{"compound": "antiperovskite Tm₃InN", "method": "r2SCAN", "bulk modulus [GPa]": 102}
{"compound": "VRh₃", "space_group": "Pm3̄m, #221", "method": "r2SCAN", "bulk modulus [GPa]": 280}
{"compound": "Ti2Ta5", "space_group": "C2/m", "method": "r2SCAN", "bulk modulus [GPa]": 168}
{"compound": "double perovskite Ba₂InNbO₆", "method": "r2SCAN", "bulk modulus [GPa]": 157}
{"compound": "CdAl₄As₄S", "space_group": "Cm, #8", "method": "r2SCAN", "bulk modulus [GPa]": 69}
{"compound": "Ag₂GeS₃", "space_group": "Cmc2₁, #36", "method": "r2SCAN+rVV10", "bulk modulus [GPa]": 58}
{"compound": "Sc₂V₃Si₄", "space_group": "P2₁/c, #14", "method": "r2SCAN", "bulk modulus [GPa]": 139}
{"compound": "Dy₄SnTe₃", "space_group": "R3̄m, #166", "method": "r2SCAN+rVV10", "bulk modulus [GPa]": 65}